DFT results

Ta(NtBu)(NEt2)3 adsorbed on Si(110), with one H on each top Si atom, intact molecule, surface coverage 0.60 nm^-2 by r2SCAN+rVV10 => nearest nonbonded approach of adsorbate H to surface Si 2.87 angstrom, largest Δr(Ta–N) upon adsorption 0.013 angstrom